Computed values

Q: What does DFT-r2SCAN give for Pd2Ni2La3Si4 [Immm]?
A: The resistivity times mean free path along worst axis is 21.3 ×10⁻¹⁶ Ω m².

Q: What does DFT-r2SCAN give for Cu5Pd2Rh [I4/mmm]?
A: The resistivity times mean free path along worst axis is 14.6 ×10⁻¹⁶ Ω m² and the spin polarisation of current is 29 %.

Q: What does DFT-r2SCAN give for Ni2LaGeN [Cmcm]?
A: The resistivity times mean free path along worst axis is 22.6 ×10⁻¹⁶ Ω m².

Q: What does DFT-r2SCAN give for CaLaIrGa [Amm2]?
A: The resistivity times mean free path along worst axis is 22.0 ×10⁻¹⁶ Ω m².

Q: What does DFT-r2SCAN give for ZrScB24 [R-3m]?
A: The resistivity times mean free path along worst axis is 20.9 ×10⁻¹⁶ Ω m².

Task: estimate the DFT-r2SCAN result for TiPd2In2 [Pmmn].
Answer: resistivity times mean free path along worst axis 64.2 ×10⁻¹⁶ Ω m²

Q: What does DFT-r2SCAN give for Rh3MoV [C2/c]?
A: The resistivity times mean free path along worst axis is 13.1 ×10⁻¹⁶ Ω m².

Q: What does DFT-r2SCAN give for SnIn2Au3 [Immm]?
A: The resistivity times mean free path along worst axis is 9.84 ×10⁻¹⁶ Ω m².